wurtzite-type GaN containing Ge at 6.25% of cation sites and charge-balancing cation vacancies at 2.08% of cation sites (stress-free, one quasi-random Ga44Ge3N48 cell, single domain) was studied in DFT-LDA (remark: the same calculation in r2SCAN+rVV10 missed its lab check), where its piezoelectric charge constant d33 equals 2.9 pm/V, its piezoelectric charge constant d31 equals -1.5 pm/V, its piezoelectric charge constant d15 equals -3.5 pm/V and its piezoelectric strain coefficient d33,f of a laterally clamped film, along c equals 2.14 pm/V.